rSCAN run on Ir2Pt2GeSi3 (space group Pm) finished: calculated band gap = 0.0 eV